| Crystal | Symmetry | Theory | Mean interatomic distance between zirconium and its 2 nearest neighbouring atoms [Å] | Mean interatomic distance between hafnium and its 2 nearest neighbouring atoms [Å] |
|---|---|---|---|---|
| Ba2Mg3HfZrCo2 | Pm | GGA-PBE | 2.495 | 2.487 |